First-principles data

trigonal TiMoS2Se2 [P3m1], neutral Se antisite on the Mo site (Se_Mo), 24-atom cell by DFT (r2SCAN) -> electronic density of states near the Fermi level (within about 0.4 eV) 0.377 states/eV per atom
rhombohedral iron oxide Fe2O3 [R-3c] by r2SCAN+rVV10 -> electronic density of states near the Fermi level (within about 0.4 eV) 0.828 states/eV per atom, spin polarization around the Fermi energy -27.11 %, largest local spin magnetic moment μ_spin 3.043 μ_B [lab value: Fe2O3 (hematite, R-3c): ordered moment 4.9 μB (for Fe, bulk)]
monoclinic strontium lanthanum iodide SrLaI4 [C2/c] by DFT (PBEsol) (remark: doubtful) -> electronic density of states near the Fermi level (within about 0.4 eV) 0.255 states/eV per atom
orthorhombic manganese ruthenium platinum phosphide Mn2RuPtP2 [Pmn2_1] by DFT (r2SCAN) -> electronic density of states near the Fermi level (within about 0.4 eV) 0.328 states/eV per atom, spin polarization around the Fermi energy -12.35 %, largest local spin magnetic moment μ_spin 3.387 μ_B
C15 CaNi2, neutral Ca antisite on the Ni site (Ca_Ni), 24-atom cell by DFT (PBEsol) -> electronic density of states near the Fermi level (within about 0.4 eV) 0.708 states/eV per atom
tetragonal titanium tantalum carbide TiTaC2 [P4/mmm] by DFT (PBE) (remark: doubtful) -> electronic density of states near the Fermi level (within about 0.4 eV) 0.275 states/eV per atom
TaSiC2 [P3m1], neutral C vacancy (next to 4 Ta), 32-atom cell by DFT (PBE) -> electronic density of states near the Fermi level (within about 0.4 eV) 0.231 states/eV per atom
tetragonal lithium iron phosphide LiFeP [P4/nmm], substitutional Sb on the P site (Sb_P), 25% Sb by DFT (PBE) -> electronic density of states near the Fermi level (within about 0.4 eV) 0.551 states/eV per atom
Pt2GeSi [Pm], Sb substituting for Ge (site 3 of 4), 12.5% Sb by DFT (r2SCAN) -> electronic density of states near the Fermi level (within about 0.4 eV) 0.272 states/eV per atom
C49 HfGe2, substitutional Bi on the Ge site (Bi_Ge) (6-fold site), 5% Bi by DFT (PBEsol) -> electronic density of states near the Fermi level (within about 0.4 eV) 0.324 states/eV per atom
Pd, Al at a substitutional site (Al_Pd), 1 in 27 by DFT (PBEsol) -> electronic density of states near the Fermi level (within about 0.4 eV) 1.480 states/eV per atom
monoclinic titanium tantalum vanadium silicide TiTaVSi6 [P2] by DFT (PBE) -> electronic density of states near the Fermi level (within about 0.4 eV) 0.317 states/eV per atom
orthorhombic CrAs by DFT (PBE) -> electronic density of states near the Fermi level (within about 0.4 eV) 0.579 states/eV per atom, spin polarization around the Fermi energy 6.95 %, largest local spin magnetic moment μ_spin 2.351 μ_B [lab value: ordered moment 1.7 μB (MnP type, for Cr, double-helical magnetic order)]
tetragonal IrNiCuAl3 intermetallic [P4mm] by DFT (r2SCAN) -> electronic density of states near the Fermi level (within about 0.4 eV) 0.246 states/eV per atom
monoclinic ordered Sn0.1Ge0.9 [Cm] by DFT (r2SCAN) -> electronic density of states near the Fermi level (within about 0.4 eV) 0.036 states/eV per atom
trigonal NbMoS2Se2 [P3m1], substitutional W on the Mo site (W_Mo), 1 in 4 by SCAN (remark: doubtful) -> electronic density of states near the Fermi level (within about 0.4 eV) 0.367 states/eV per atom
trigonal MoSi2C3 [P3m1], neutral missing C atom (v_C) (site 2 of 6), 48-atom cell by revPBE -> electronic density of states near the Fermi level (within about 0.4 eV) 0.291 states/eV per atom
TaNbN [P4/nmm], O substituting for N, 1 in 8 by DFT (PBE) -> electronic density of states near the Fermi level (within about 0.4 eV) 0.569 states/eV per atom
hexagonal CaPt5 intermetallic [P6/mmm] by DFT (r2SCAN) -> electronic density of states near the Fermi level (within about 0.4 eV) 0.613 states/eV per atom
cubic barium tantalum oxide BaTaO3 [Pm-3m] by DFT (PBEsol) -> electronic density of states near the Fermi level (within about 0.4 eV) 0.225 states/eV per atom
orthorhombic hafnium zirconium titanium nitride HfZrTiN3 [Imm2] by SCAN -> electronic density of states near the Fermi level (within about 0.4 eV) 0.378 states/eV per atom
orthorhombic HfScGaAl intermetallic [Imma] by DFT (PBEsol) -> electronic density of states near the Fermi level (within about 0.4 eV) 0.799 states/eV per atom
orthorhombic TiTaAl2 intermetallic [Pmmm], substitutional Nb on the Ta site (Nb_Ta), 1 in 8 by DFT (PBEsol) -> electronic density of states near the Fermi level (within about 0.4 eV) 0.652 states/eV per atom
tetragonal Bi2Pd intermetallic [I4/mmm], substitutional Sn on the Bi site (Sn_Bi), under -1.2% of biaxial strain in the (001) plane, 1 in 18 by PBE+D3(BJ) -> electronic density of states near the Fermi level (within about 0.4 eV) 0.379 states/eV per atom
hexagonal Si2CGe [P6_3mc], substitutional Ga on the Si site (Ga_Si) (3-fold site), 25% Ga by LAK -> electronic density of states near the Fermi level (within about 0.4 eV) 0.121 states/eV per atom
CuPt-ordered GaAs0.5Sb0.5 [R3m] by DFT-LDA -> electronic density of states near the Fermi level (within about 0.4 eV) 0.044 states/eV per atom
hexagonal titanium molybdenum nitride TiMoN2 [P-6], substitutional W on the Mo site (W_Mo) (site 1 of 3), 1 in 9 by DFT-LDA -> electronic density of states near the Fermi level (within about 0.4 eV) 0.301 states/eV per atom
orthorhombic Al2Cu intermetallic [Cmcm], substitutional Ga on the Al site (Ga_Al) (next to 8 Al and 4 Cu), 1 in 24 by DFT (PBEsol) -> electronic density of states near the Fermi level (within about 0.4 eV) 0.335 states/eV per atom
MoCrB8 [P-1] by DFT (r2SCAN) -> electronic density of states near the Fermi level (within about 0.4 eV) 0.104 states/eV per atom
orthorhombic ordered Zr0.25Ti0.75Si2 [Amm2], neutral missing Si atom (v_Si) (next to 6 Si, 4 Ti and 2 Zr), 36-atom cell by DFT (PBE) -> electronic density of states near the Fermi level (within about 0.4 eV) 0.316 states/eV per atom
HfZrN2 [P-6m2], neutral H interstitial, 36-atom cell by DFT (PBE) -> electronic density of states near the Fermi level (within about 0.4 eV) 0.229 states/eV per atom
tetragonal lanthanum bismuth oxide La2BiO2 [I4/mmm] by DFT (PBEsol) -> electronic density of states near the Fermi level (within about 0.4 eV) 0.171 states/eV per atom